Relaxed structures from a DFT study of SiH2Cl2 adsorbed on GaN(0001), with three Cl for every four top Ga atoms

They can include metastable forms and reference structures, such as a clean host or a free molecule. Learned potentials proposed many of the starting structures, and made any amorphous part.

A slab (Cl11Ga48H11N48Si), relaxed in r2SCAN+rVV10 with the first 57 atoms held:
119
Lattice="11.0056 0 0 -5.5028 9.5311 0 0 0 33" pbc="T T F"
H 1.829 0.009 5
H -0.906 1.589 5
H 1.829 3.167 5
H 7.332 3.187 5
H 4.597 4.766 5
H 7.332 6.345 5
H 1.829 6.364 5
H -0.906 7.943 5
H 1.829 9.522 5
N 7.339 0.003 6.02
N 4.586 1.589 5.954
N 10.085 1.589 6.02
N 1.836 3.18 6.02
N 7.339 3.174 6.02
N -0.917 4.766 5.954
N 4.582 4.766 6.02
N -3.667 6.357 6.02
N 1.836 6.351 6.02
N -0.921 7.943 6.02
N 4.586 7.943 5.954
N -3.667 9.528 6.02
Ga 3.708 0.068 6.603
Ga 0.917 1.589 6.639
Ga 6.341 1.589 6.603
Ga 3.708 3.109 6.603
Ga -1.795 3.245 6.603
Ga 0.838 4.766 6.603
Ga 6.42 4.766 6.639
Ga -1.795 6.286 6.603
Ga 3.708 6.422 6.603
Ga 0.917 7.943 6.639
Ga 6.341 7.943 6.603
Ga 3.708 9.463 6.603
N 3.668 0 8.56
N 9.171 0 8.56
N 0.917 1.589 8.56
N 6.42 1.589 8.56
N -1.834 3.177 8.56
N 3.668 3.177 8.56
N 0.917 4.766 8.56
N 6.42 4.766 8.56
N -1.834 6.354 8.56
N 3.668 6.354 8.56
N -4.586 7.943 8.56
N 0.917 7.943 8.56
Ga 1.834 0 9.198
Ga 7.337 0 9.198
Ga -0.917 1.589 9.198
Ga 4.586 1.589 9.198
Ga 1.834 3.177 9.198
Ga 7.337 3.177 9.198
Ga -0.917 4.766 9.198
Ga 4.586 4.766 9.198
Ga -3.668 6.354 9.198
Ga 1.834 6.354 9.198
Ga -0.917 7.943 9.198
Ga 4.586 7.943 9.198
N 1.843 0.001 11.144
N 7.312 0.018 11.129
N 4.577 1.579 11.144
N 10.085 1.581 11.145
N 1.829 3.184 11.145
N 7.364 3.199 11.148
N 4.591 4.732 11.148
N -0.904 4.762 11.144
N 1.862 6.367 11.129
N 7.304 6.366 11.147
N -0.919 7.912 11.128
N 4.582 7.956 11.144
Ga 9.137 0.001 11.78
Ga 0.917 1.588 11.78
Ga 6.412 1.627 11.774
Ga -1.804 3.179 11.819
Ga 3.655 3.15 11.819
Ga 0.935 4.795 11.781
Ga 6.42 4.765 11.819
Ga -1.864 6.329 11.77
Ga 3.706 6.343 11.775
Ga 0.918 7.943 11.752
Ga 6.404 7.968 11.818
Ga -1.818 9.502 11.779
N 9.064 0.015 13.726
N 0.918 1.587 13.706
N 6.396 1.676 13.703
N 0.981 4.851 13.726
N -1.9 6.291 13.697
N 3.757 6.334 13.705
N 0.918 7.943 13.68
N -1.792 9.432 13.724
N 3.631 3.104 13.791
N -1.751 3.182 13.791
N 6.42 4.765 13.77
N 6.376 8.012 13.789
Ga 7.224 0.041 14.336
Ga 1.925 6.431 14.336
Ga -0.896 7.825 14.329
Ga 1.87 0.042 14.393
Ga 4.572 1.498 14.443
Ga 10.11 1.538 14.395
Ga 1.78 3.185 14.393
Ga 7.385 3.206 14.41
Ga 4.587 4.711 14.409
Ga -0.835 4.801 14.439
Ga 7.288 6.381 14.408
Ga 4.517 8.002 14.442
Cl -0.547 6.582 16.242
Cl 5.986 0.342 16.254
Cl 10.453 0.305 16.294
Cl 2.756 0.938 16.3
Cl 0.564 3.481 16.298
Cl 2.8 7.347 16.258
Cl 7.833 3.233 16.535
Cl 4.388 4.313 16.537
Cl 7.048 6.745 16.535
H 1.794 5.338 18.526
Cl -0.908 4.862 19.385
Cl 0.7 7.797 19.528
Si 0.908 5.766 19.622
H 1.433 5.414 20.952

A slab (Cl11Ga48H11N48Si), relaxed in r2SCAN+rVV10 with the first 57 atoms held:
119
Lattice="11.0056 0 0 -5.5028 9.5311 0 0 0 33" pbc="T T F"
H 1.829 0.009 5
H -0.906 1.589 5
H 1.829 3.167 5
H 7.332 3.187 5
H 4.597 4.766 5
H 7.332 6.345 5
H 1.829 6.364 5
H -0.906 7.943 5
H 1.829 9.522 5
N 7.339 0.003 6.02
N 4.586 1.589 5.954
N 10.085 1.589 6.02
N 1.836 3.18 6.02
N 7.339 3.174 6.02
N -0.917 4.766 5.954
N 4.582 4.766 6.02
N -3.667 6.357 6.02
N 1.836 6.351 6.02
N -0.921 7.943 6.02
N 4.586 7.943 5.954
N -3.667 9.528 6.02
Ga 3.708 0.068 6.603
Ga 0.917 1.589 6.639
Ga 6.341 1.589 6.603
Ga 3.708 3.109 6.603
Ga -1.795 3.245 6.603
Ga 0.838 4.766 6.603
Ga 6.42 4.766 6.639
Ga -1.795 6.286 6.603
Ga 3.708 6.422 6.603
Ga 0.917 7.943 6.639
Ga 6.341 7.943 6.603
Ga 3.708 9.463 6.603
N 3.668 0 8.56
N 9.171 0 8.56
N 0.917 1.589 8.56
N 6.42 1.589 8.56
N -1.834 3.177 8.56
N 3.668 3.177 8.56
N 0.917 4.766 8.56
N 6.42 4.766 8.56
N -1.834 6.354 8.56
N 3.668 6.354 8.56
N -4.586 7.943 8.56
N 0.917 7.943 8.56
Ga 1.834 0 9.198
Ga 7.337 0 9.198
Ga -0.917 1.589 9.198
Ga 4.586 1.589 9.198
Ga 1.834 3.177 9.198
Ga 7.337 3.177 9.198
Ga -0.917 4.766 9.198
Ga 4.586 4.766 9.198
Ga -3.668 6.354 9.198
Ga 1.834 6.354 9.198
Ga -0.917 7.943 9.198
Ga 4.586 7.943 9.198
N 1.843 0.002 11.145
N 7.312 0.018 11.128
N 4.576 1.578 11.144
N 10.086 1.581 11.144
N 1.829 3.184 11.145
N 7.363 3.2 11.148
N 4.592 4.731 11.147
N -0.904 4.762 11.144
N 1.861 6.368 11.128
N 7.306 6.366 11.149
N -0.92 7.912 11.129
N 4.582 7.956 11.143
Ga 9.138 0.002 11.779
Ga 0.917 1.589 11.78
Ga 6.412 1.627 11.773
Ga 3.655 3.149 11.82
Ga -1.804 3.178 11.819
Ga 0.934 4.794 11.778
Ga 6.42 4.766 11.818
Ga -1.862 6.327 11.777
Ga 3.705 6.342 11.768
Ga 0.916 7.944 11.752
Ga 6.404 7.969 11.819
Ga -1.818 9.501 11.782
N 9.065 0.014 13.723
N 0.917 1.59 13.707
N 6.397 1.676 13.701
N 0.982 4.851 13.723
N -1.896 6.287 13.709
N 3.756 6.33 13.695
N 0.916 7.945 13.679
N -1.793 9.431 13.729
N 3.631 3.103 13.792
N -1.752 3.179 13.789
N 6.419 4.767 13.77
N 6.375 8.013 13.792
Ga 7.226 0.041 14.337
Ga 1.925 6.432 14.322
Ga -0.896 7.824 14.34
Ga 1.868 0.045 14.395
Ga 4.574 1.498 14.443
Ga 10.108 1.537 14.395
Ga 1.781 3.186 14.395
Ga 7.384 3.206 14.407
Ga 4.586 4.711 14.406
Ga -0.831 4.793 14.447
Ga 7.288 6.381 14.411
Ga 4.513 7.998 14.434
Cl 2.819 7.382 16.226
Cl 10.444 0.341 16.306
Cl 5.986 0.363 16.256
Cl 2.746 0.962 16.298
Cl 0.535 3.515 16.292
Cl -0.536 6.626 16.263
Cl 7.819 3.252 16.535
Cl 4.364 4.338 16.535
Cl 7.034 6.758 16.537
H 4.507 6.756 18.831
Cl 1.891 5.637 19.266
Cl 2.687 8.882 19.491
Si 3.366 6.97 19.738
H 3.718 6.785 21.156

A slab (Cl11Ga48H11N48Si), relaxed in r2SCAN+rVV10 with the first 57 atoms held:
119
Lattice="11.0056 0 0 -5.5028 9.5311 0 0 0 33" pbc="T T F"
H 1.829 0.009 5
H -0.906 1.589 5
H 1.829 3.167 5
H 7.332 3.187 5
H 4.597 4.766 5
H 7.332 6.345 5
H 1.829 6.364 5
H -0.906 7.943 5
H 1.829 9.522 5
N 7.339 0.003 6.02
N 4.586 1.589 5.954
N 10.085 1.589 6.02
N 1.836 3.18 6.02
N 7.339 3.174 6.02
N -0.917 4.766 5.954
N 4.582 4.766 6.02
N -3.667 6.357 6.02
N 1.836 6.351 6.02
N -0.921 7.943 6.02
N 4.586 7.943 5.954
N -3.667 9.528 6.02
Ga 3.708 0.068 6.603
Ga 0.917 1.589 6.639
Ga 6.341 1.589 6.603
Ga 3.708 3.109 6.603
Ga -1.795 3.245 6.603
Ga 0.838 4.766 6.603
Ga 6.42 4.766 6.639
Ga -1.795 6.286 6.603
Ga 3.708 6.422 6.603
Ga 0.917 7.943 6.639
Ga 6.341 7.943 6.603
Ga 3.708 9.463 6.603
N 3.668 0 8.56
N 9.171 0 8.56
N 0.917 1.589 8.56
N 6.42 1.589 8.56
N -1.834 3.177 8.56
N 3.668 3.177 8.56
N 0.917 4.766 8.56
N 6.42 4.766 8.56
N -1.834 6.354 8.56
N 3.668 6.354 8.56
N -4.586 7.943 8.56
N 0.917 7.943 8.56
Ga 1.834 0 9.198
Ga 7.337 0 9.198
Ga -0.917 1.589 9.198
Ga 4.586 1.589 9.198
Ga 1.834 3.177 9.198
Ga 7.337 3.177 9.198
Ga -0.917 4.766 9.198
Ga 4.586 4.766 9.198
Ga -3.668 6.354 9.198
Ga 1.834 6.354 9.198
Ga -0.917 7.943 9.198
Ga 4.586 7.943 9.198
N 1.843 0.001 11.145
N 7.312 0.018 11.129
N 4.576 1.579 11.144
N 10.085 1.58 11.145
N 1.829 3.184 11.145
N 7.364 3.198 11.148
N 4.592 4.732 11.147
N -0.904 4.762 11.143
N 1.862 6.368 11.128
N 7.304 6.366 11.147
N -0.918 7.912 11.128
N 4.581 7.956 11.144
Ga 9.137 0.001 11.781
Ga 0.917 1.589 11.78
Ga 6.411 1.627 11.776
Ga -1.803 3.179 11.82
Ga 3.654 3.151 11.819
Ga 0.934 4.795 11.78
Ga 6.42 4.765 11.817
Ga -1.862 6.328 11.77
Ga 3.705 6.342 11.773
Ga 0.919 7.943 11.753
Ga 6.403 7.969 11.818
Ga -1.817 9.502 11.779
N 9.064 0.014 13.728
N 0.918 1.588 13.707
N 6.393 1.676 13.707
N 0.981 4.851 13.725
N -1.898 6.29 13.697
N 3.756 6.332 13.702
N 0.92 7.943 13.68
N -1.791 9.431 13.725
N 3.629 3.105 13.789
N -1.75 3.181 13.792
N 6.421 4.765 13.767
N 6.375 8.013 13.789
Ga 7.224 0.041 14.338
Ga 1.925 6.431 14.336
Ga -0.894 7.824 14.331
Ga 1.87 0.042 14.393
Ga 4.568 1.5 14.444
Ga 10.11 1.538 14.395
Ga 1.78 3.186 14.394
Ga 7.384 3.206 14.411
Ga 4.588 4.71 14.406
Ga -0.833 4.801 14.443
Ga 7.29 6.38 14.4
Ga 4.515 7.999 14.441
Cl -0.534 6.589 16.239
Cl 6.003 0.338 16.262
Cl 10.46 0.317 16.298
Cl 2.769 0.95 16.295
Cl 0.571 3.495 16.304
Cl 2.818 7.341 16.257
Cl 7.837 3.244 16.535
Cl 4.408 4.306 16.534
Cl 7.053 6.753 16.529
Cl -1.194 4.863 19.313
Cl -1.864 8.15 19.306
H 7.197 6.04 19.545
Si -2.442 6.322 20.012
H -2.336 6.347 21.481

A slab (Cl11Ga48H11N48Si), relaxed in r2SCAN+rVV10 with the first 57 atoms held:
119
Lattice="11.0056 0 0 -5.5028 9.5311 0 0 0 33" pbc="T T F"
H 1.829 0.009 5
H -0.906 1.589 5
H 1.829 3.167 5
H 7.332 3.187 5
H 4.597 4.766 5
H 7.332 6.345 5
H 1.829 6.364 5
H -0.906 7.943 5
H 1.829 9.522 5
N 7.339 0.003 6.02
N 4.586 1.589 5.954
N 10.085 1.589 6.02
N 1.836 3.18 6.02
N 7.339 3.174 6.02
N -0.917 4.766 5.954
N 4.582 4.766 6.02
N -3.667 6.357 6.02
N 1.836 6.351 6.02
N -0.921 7.943 6.02
N 4.586 7.943 5.954
N -3.667 9.528 6.02
Ga 3.708 0.068 6.603
Ga 0.917 1.589 6.639
Ga 6.341 1.589 6.603
Ga 3.708 3.109 6.603
Ga -1.795 3.245 6.603
Ga 0.838 4.766 6.603
Ga 6.42 4.766 6.639
Ga -1.795 6.286 6.603
Ga 3.708 6.422 6.603
Ga 0.917 7.943 6.639
Ga 6.341 7.943 6.603
Ga 3.708 9.463 6.603
N 3.668 0 8.56
N 9.171 0 8.56
N 0.917 1.589 8.56
N 6.42 1.589 8.56
N -1.834 3.177 8.56
N 3.668 3.177 8.56
N 0.917 4.766 8.56
N 6.42 4.766 8.56
N -1.834 6.354 8.56
N 3.668 6.354 8.56
N -4.586 7.943 8.56
N 0.917 7.943 8.56
Ga 1.834 0 9.198
Ga 7.337 0 9.198
Ga -0.917 1.589 9.198
Ga 4.586 1.589 9.198
Ga 1.834 3.177 9.198
Ga 7.337 3.177 9.198
Ga -0.917 4.766 9.198
Ga 4.586 4.766 9.198
Ga -3.668 6.354 9.198
Ga 1.834 6.354 9.198
Ga -0.917 7.943 9.198
Ga 4.586 7.943 9.198
N 1.843 0.001 11.145
N 7.312 0.017 11.129
N 4.576 1.578 11.144
N 10.085 1.58 11.145
N 1.828 3.184 11.145
N 7.364 3.199 11.148
N 4.592 4.731 11.147
N -0.904 4.762 11.144
N 1.861 6.368 11.128
N 7.305 6.367 11.148
N -0.92 7.912 11.129
N 4.582 7.956 11.143
Ga 9.138 0 11.78
Ga 0.917 1.589 11.78
Ga 6.412 1.626 11.774
Ga 3.654 3.15 11.817
Ga -1.804 3.178 11.819
Ga 0.934 4.795 11.78
Ga 6.421 4.766 11.817
Ga -1.863 6.327 11.776
Ga 3.705 6.343 11.77
Ga 0.916 7.943 11.753
Ga 6.403 7.968 11.82
Ga -1.818 9.501 11.781
N 9.065 0.013 13.726
N 0.917 1.59 13.707
N 6.395 1.675 13.703
N 0.982 4.853 13.725
N -1.897 6.288 13.706
N 3.756 6.331 13.697
N 0.916 7.944 13.68
N -1.793 9.431 13.727
N 3.63 3.103 13.789
N -1.752 3.179 13.79
N 6.421 4.766 13.767
N 6.375 8.013 13.792
Ga 7.225 0.04 14.336
Ga 1.926 6.433 14.332
Ga -0.896 7.824 14.338
Ga 1.868 0.044 14.394
Ga 4.571 1.499 14.441
Ga 10.108 1.537 14.394
Ga 1.78 3.187 14.394
Ga 7.384 3.206 14.407
Ga 4.587 4.711 14.4
Ga -0.832 4.795 14.444
Ga 7.288 6.38 14.41
Ga 4.513 7.997 14.443
Cl 2.814 7.358 16.242
Cl 10.446 0.333 16.303
Cl 5.993 0.355 16.258
Cl 2.752 0.956 16.297
Cl 0.549 3.509 16.297
Cl -0.544 6.614 16.261
Cl 7.826 3.25 16.535
Cl 4.384 4.313 16.528
Cl 7.028 6.751 16.535
Cl 2.195 5.406 19.335
Cl 4.647 7.692 19.321
H 5.015 4.845 19.511
Si 4.07 5.857 20.01
H 4.023 5.916 21.481
